Computed values

[r2SCAN-D4//ωB97X-D3(BJ)] the gas-phase protolysis Mo(CH2CHCH2)Cp(CO)2 + HN(CH3)2 → Mo(N(CH3)2)Cp(CO)2 + CH3CHCH2 (remark: the same calculation in ωB97M-V missed its lab check on activation energies): activation enthalpy at 298 K (from separated reactants, singlet path) = 76.4 kJ/mol
[r2SCAN+rVV10] Pbcn ZrO2 (010) slab in vacuum (6 cation layers), indexed on a 5.0 × 5.6 × 5.2 Å cell, bare (remark: this method missed its lab check; the Pbcn crystal isn't quite a minimum; it may have no barrier to the lower form; only metastable): change from the bulk in the spacing between cation layers 1 and 2 (counted from the surface, mean of both faces) = 0.9 %, change from the bulk in the spacing between cation layers 2 and 3 (counted from the surface, mean of both faces) = 0.6 %, change from the bulk in the spacing between cation layers 3 and 4 (counted from the surface, mean of both faces) = 0.7 %
[PBEsol on HSE06 geometries] ordered Hf0.5Zr0.5O2 (space group Pc), pair made of a W dopant on a Hf site and a Sr dopant on a Hf site (WHf–SrHf), polar orthorhombic phase, Hf and Zr in alternate (001) planes, charge -2, spin 1, about C1 symmetry, nucleus: W with 7 O at 2.00 to 2.20 Å, part of the defect and with the most spin (remark: transition-metal guests' couplings missed their lab check; much of the isotropic part may be the PAW potential's error; the PAW potential made test molecules' isotropic parts too large; the orbital term is left out, and may be large; the isotropic part lacks core polarization): isotropic ¹⁸³W hyperfine coupling a = -112 MHz
[DFT (r2SCAN)] amorphous ternary oxide containing gallium and zinc in a mole ratio of 1 to 2, Ga atom (bonded to 4 O at 1.83 to 1.92 Å), defect-free, quenched sample 3 (remark: such values missed their lab check; a learned potential made the glass): quadrupole coupling C_Q of ⁷¹Ga = 11.5 MHz, field-gradient asymmetry η = 0.62
[hybrid DFT (HSE06)] wurtzite GaN (space group P6_3mc), pair made of a Mn dopant on a Ga site and a Cd dopant on a Ga site (MnGa–CdGa), in its lowest form at each charge (remark: not checked against measurements): relaxation volume (charge +1, Fermi level at the valence band top) = 6.7 Å³, relaxation volume (charge +1, Fermi level at the conduction band bottom) = 12.8 Å³, slope of the formation energy with tensile biaxial strain in the (001) plane (charge +1, Fermi level at the valence band top) = -148 meV/%, slope of the formation energy with tensile strain under uniaxial stress along [100] (charge +1, Fermi level at the valence band top) = -50 meV/%
[hybrid DFT (HSE06)] rutile SnO2, Ir dopant on a Sn site (IrSn), net spin 1 μB at charge +2 and 2 μB at charge +1: transition level above valence band (+2/+1) = 0.29 eV, transition level below conduction band (+2/+1) = 2.57 eV
[PBEsol on rescaled r2SCAN geometries] TaN (space group P-6m2), free-standing (0001) slab, 0.72 nm thick,, 5 atomic layers, both faces Ta-terminated, with 6.7 H atoms/nm² adsorbed in an ordered layer on the top face (remark: functionals differ widely on its moments): density of states at the Fermi level (per atom of the conductor) = 0.322 states/(eV atom)
[DFT (r2SCAN)] Nb-doped cubic SrTiO3 (Pm-3m) with 12.5% of the Ti sites substituted (2.1×10²¹ cm⁻³), periodic array of neutral dopants, at the undoped r2SCAN lattice, no spin-orbit coupling (remark: not checked against measurements; forms that distort the whole host were lower): shift of the valence band edge on doping (aligned at the host's cores) = -0.165 eV, spectral weight kept by the valence band edge = 100 %, share of the valence band edge on Nb = 0.0 %, shift of the conduction band edge on doping (aligned at the host's cores) = -0.020 eV, spectral weight kept by the conduction band edge = 88 %, share of the conduction band edge on Nb = 18 %
[ωB97X-D3(BJ)] gas-phase insertion MoHCp(CO)3 + SiCl2 → Mo(SiHCl2)Cp(CO)3: activation entropy at 298 K and 1 bar (from separated reactants, singlet path) = -183.0 J/(mol K), zero-point contribution to the activation enthalpy (from separated reactants, singlet path) = 5.5 kJ/mol
[r2SCAN on HSE06 geometries] cubic Y2O3, pair made of a F dopant on an O site and a F dopant on an O site (FO–FO), charge +1, spin 1/2, about C1 symmetry, nucleus: Y with 6 O at 2.28 to 2.33 Å, 3.89 Å from the atom with the most spin (remark: this charge is never the stable one): net spin on the atom (in its Voronoi cell) = 0.091 electrons
[r2SCAN+rVV10] Ir(111) with 0.25 ML of O in fcc hollows, (2×2), band of the bend of CH bonded to two C and Ru (mixed with the bend of CH bonded to two C and Ir; the 3rd highest in wavenumber of 6 such; 3 modes per cell) at the reacting site after the step RuCp2 → Ru(C5H5)* + C5H5*, 1.0 nm² cell (remark: not checked against measurements; the product may have lower forms): infrared intensity (per cell, field normal to the surface) = 0.4 km/mol
[r2SCAN+rVV10] Ge(110), with one H on each top Ge atom, after adsorbing 1.5 O per nm², 1.36 nm² cell: mean Bader charge before the modification (surface Ge bonded to 1 O of the added atoms) = 0.31 e, mean Bader charge after the modification (surface Ge bonded to 1 O of the added atoms) = 0.65 e, mean length of the intact back bonds to Ge before the modification (surface Ge bonded to 1 O of the added atoms) = 2.433 Å, mean length of the intact back bonds to Ge after the modification (surface Ge bonded to 1 O of the added atoms) = 2.439 Å
[DLPNO-CCSD(T)/CBS//B3LYP-D4 plus ωB97M-V/SMD solvation] the aqueous reaction Si(NH2)3(OSi(OH)3) + H2O → Si(OH)(NH2)3 + Si(OH)4, undissociated molecules at 1 mol/L in pure water, no explicit solvent (remark: checked against only a few measurements): Gibbs energy of reaction at 25 °C = 6.3 kJ/mol
[ωB97M-V/SMD//B3LYP-D4] the aqueous cleavage of the Zn-O bond of Zn(OH)(H2O)2-OSn(OH)3 (a cluster model of an oxide of In, Ga, Zn or Sn, such as IGZO or ITO) by H3PO4, 3 further explicit waters, etchant at 1 mol/L, a path on which the metal first binds the new group (remark: this method missed its lab check; the metal has fewer neighbors than in many solids, so may react far more easily than its film; the metal may hold too few waters; ωB97M-V's barriers on metals are below measured ones; forms with a further bridge, which can be much lower, were left out): Gibbs energy barrier at 25 °C (largest rise from the reactants or any minimum reached first) = 16.6 kJ/mol, log10 of the Eyring rate per bond in s⁻¹ (25 °C, 1 mol/L of etchant) = 9.9
[r2SCAN+rVV10] non-polar orthorhombic (Pbcn) Hf0.5Zr0.5O2 with Sc on 12.5% of the cation sites and Mo on 6.25% of the cation sites, stress-free, one quasi-random Hf13Zr13Sc4Mo2O64 cell: effective coordination number of Sc = 5.7, mean bond length of Sc = 2.101 Å, effective coordination number of Hf = 5.7, mean bond length of Hf = 2.074 Å, effective coordination number of Zr = 5.7, mean bond length of Zr = 2.091 Å
[PBEsol ΔSCF on r2SCAN+rVV10 geometries] bare (110) face of GaAs, surface Ga atom (bonded to 3 As, and to N of the adsorbate; 0.2 Å below the adsorbate-free surface's top heavy atom) beside intact adsorbed SiMe2(NMe2)2, coverage 0.74 per nm² (remark: its lab check passed, but had no case like this; its calibration, in a metal, may not carry over): core-level Ga 2p3/2 binding energy (from the vacuum level of the adsorbate-free surface, calibrated to one measured line) = 1121.74 eV
[r2SCAN molecular dynamics] InP (space group F-43m), recoil event initiated on the phosphorus sublattice, bonded to 4 In, 144-atom cell at 0 K, kicked about 3° off [110], 33° from pointing at a bonded neighbour, on a line that passes 0.2 Å from the P atom 4.2 Å ahead, one trajectory after a recoil of 17.2 eV: kinetic energy of the struck atom (at 434.41 fs) = 0.16 eV, kinetic energy of the struck atom (at 653.37 fs) = 0.30 eV, kinetic energy of the struck atom (at 976.86 fs) = 0.09 eV
[PBEsol ΔSCF on r2SCAN+rVV10 geometries] bare, unpassivated (001) surface of the monoclinic polymorph of HfO2, B atom (in BH2; bonded to 2 H, and to O of the surface) of reacted B2H6 (split into BH2 (on Hf and O) and BH4 (on Hf)), coverage 0.95 per nm² (remark: its lab check passed, but had no case like this; the surface is metastable, as it has a lower form; other products may be lower): core-level B 1s binding energy (from the vacuum level of the adsorbate-free surface, calibrated to one measured line) = 196.82 eV
[DFT (r2SCAN)] MoSi2 (space group I4/mmm), free-standing (101) slab, 1.19 nm thick,, 12 atomic layers, both faces Si-terminated and cut 0.99 Å above the next Mo layer, with 7.4 H atoms/nm² adsorbed in an ordered layer on the top face, 300 K, current along [010] (remark: not checked against measurements): ballistic conductance per width = 4.71 G₀/nm, ballistic conductance per cross-sectional area = 0.308 ×10¹⁵ S/m², ratio to the bulk's ballistic conductance per area = 2.84, ratio to the bulk's conductivity (at the same constant relaxation time) = 1.91, ratio to the clean film's ballistic conductance (along the same crystal direction) = 0.630
[DFT (r2SCAN)] amorphous oxide with a metal composition of In:Ga:Zn = 5:1:3, Zn atom (bonded to 5 O; 2.50 Å from the defect) at interstitial H (charge -1; as a hydroxyl; nearest metals In at 2.5 Å, In at 2.5 Å, Zn at 2.5 Å, In at 2.6 Å and In at 2.7 Å) (remark: not checked against measurements; a learned potential made the glass; it may ionize in a larger cell; metals trap two of the electrons, and in HSE06 such forms are almost never as stable as charge +1; includes a lasting rearrangement of the glass; without the cell's charged background, about 0.2 eV higher per unit of positive charge; with the core hole its sign may differ): initial-state Zn 1s binding-energy shift (relative to its element's mean in the defect-free film) = 0.02 eV, initial-state Zn 1s binding-energy shift (relative to the same atom without the defect) = 0.01 eV
[r2SCAN + T-matrix and Boltzmann transport] bixbyite In2O3 (space group Ia-3), Y on In's site, C2-symmetric In site, charge +2, no free-carrier scattering, 1e20 defects/cm³ (remark: this method missed its lab check on dopants that give free carriers; the defect's scattering is probably a little low): lattice thermal conductivity at 200 K = 17.3 W/(m K), lattice thermal conductivity at 400 K = 8.45 W/(m K), lattice thermal conductivity at 600 K = 5.83 W/(m K)
[r2SCAN+rVV10] single Hf atom adsorbed on W(100) (remark: the slab's magnetism may be an artefact): energy change on exchange with a surface atom = -0.512 eV
[harmonic transition-state theory on optB88-vdW//rev-vdW-DF2] dehydrogenation of the ethyl ligand, Ru(C2H5)Cp(CO)2* → Ru(C2H4)Cp(CO)2* + H*, on Ru(10-15) bearing 4.1 C2H5 per nm², 1.69 nm² cell (remark: the same calculation in rev-vdW-DF2 missed its lab check on clean surfaces' barriers; may be too fast, as any rise to the separated fragments isn't counted): log10 of the forward rate constant in s⁻¹ (200 °C) = 2.6, log10 of the forward rate constant in s⁻¹ (300 °C) = 4.5, log10 of the forward rate constant in s⁻¹ (400 °C) = 5.8
[DFT (r2SCAN)] amorphous ternary oxide containing indium and zinc in a mole ratio of 1 to 1, O atom (bonded to 2 In and 2 Zn; 3.16 Å from the defect) at interstitial H (charge -1; as a hydroxyl; nearest metals In at 2.2 Å, Zn at 2.3 Å, Zn at 2.3 Å, Zn at 2.5 Å and Zn at 2.8 Å) (remark: not checked against measurements; a learned potential made the glass; it may ionize in a larger cell; metals trap two of the electrons, and in HSE06 such forms are almost never as stable as charge +1; without the cell's charged background, about 0.2 eV higher per unit of positive charge; with the core hole its sign may differ): initial-state O 1s binding-energy shift (relative to its element's mean in the defect-free film) = -0.07 eV, initial-state O 1s binding-energy shift (relative to the same atom without the defect) = 0.01 eV
[r2SCAN+rVV10] bare Ta(110), reaction AlMe2* → AlMe* + Me* (further dissociation; following AlMe3 → AlMe2* + Me*; the grafted Al is bonded to four Ta of the surface), 1.23 nm² cell (remark: not checked against measurements): activation barrier (from the start of the path) = 0.05 eV, reverse barrier = 0.25 eV
[rev-vdW-DF2] Si3H8 adsorbed on Br-precovered (6.5 nm⁻²) Si-terminated NbSi2(10-12), 1.53 nm² cell (remark: this method missed its lab check on clean surfaces; the surface itself rearranges; an adsorbed state may be short-lived; it may split as it lands; it binds differently on the clean surface): change in adsorption energy from the clean surface (positive if weaker) = 1.10 eV
[r2SCAN ΔSCF on r2SCAN+rVV10 geometries] hydroxylated (001) face of anatase-phase TiO2 bearing 4.7 terminal OH groups per square nanometer, Br atom (in Br3Ti; bonded to Ti; one of 2 alike) of the adsorbed product of the step O-H* + TiBr4 → O-TiBr3* + HBr, coverage 0.78 per nm² (remark: its lab check passed, but had no case like this; the real surface's full reconstruction is left out; the product may have lower forms): core-level Br 3d5/2 binding energy (from the vacuum level of the adsorbate-free surface, calibrated to one measured line) = 73.98 eV
[TASK] interstitial hydrogen close to the interface of a-HfO2 on 1L MoS2, 0.4 Å into the monolayer MoS2 from interface 2, bonded to 1 O at charge +1, bonded to 1 S at charge -1 (remark: one site in one model; shallow levels aren't counted): stable charge across the gap of monolayer MoS2 = 1 e
[DFT (r2SCAN)] amorphous ternary oxide containing gallium and zinc in a mole ratio of 1 to 5, Zn atom (bonded to 4 O at 1.95 to 2.09 Å), defect-free, quenched sample 7 (remark: such values missed their lab check; a learned potential made the glass; the sign means little, as η is near 1): quadrupole coupling C_Q of ⁶⁷Zn = 17.3 MHz, field-gradient asymmetry η = 0.95
[r2SCAN-D4/SMD//B3LYP-D4] aqueous-phase scission of the germanium–oxygen bond in Ge(OH)3-OGe(OH)3 (a molecular model for GeO2) by H3PO4, 2 further explicit waters, etchant at 1 mol/L, associative path (remark: this method missed its lab check): Gibbs energy of the reactant complex relative to the separated reactants (25 °C) = -8.6 kJ/mol, Gibbs energy of the first transition state relative to the separated reactants (Ge-O forms, 25 °C) = 16.9 kJ/mol, Gibbs energy of the first intermediate relative to the separated reactants (adduct, 25 °C) = 3.9 kJ/mol, Gibbs energy of the second transition state relative to the separated reactants (H transfer, 25 °C) = 17.4 kJ/mol, Gibbs energy of the second intermediate relative to the separated reactants (adduct, 25 °C) = 13.7 kJ/mol, Gibbs energy of the third transition state relative to the separated reactants (Ge-O breaks, 25 °C) = 19.9 kJ/mol
[PBEsol + defect scattering theory] TiSi2 (space group Fddd), pair made of a Ti monovacancy and C at an interstitial site (V_Ti–C_i), in a hole beside the vacant site, with a the shortest axis and c the longest (remark: not checked against measurements): residual resistivity in the dilute limit (averaged over directions) = 44.9 μΩ cm per at.%
[HSE06 on r2SCAN geometries] amorphous oxide with a metal composition of In:Ga:Zn = 1:3:6, O atom (bonded to 2 In and 2 Zn; 3.79 Å from the defect) at an O vacancy (charge +2; the missing O was bonded to 2 Ga and 1 Zn; nearest metals Ga at 1.8 Å, Zn at 1.9 Å, Ga at 2.7 Å, In at 3.1 Å and Zn at 3.1 Å) (remark: such values missed their lab check; a learned potential made the glass): quadrupole coupling C_Q of ¹⁷O = 3.51 MHz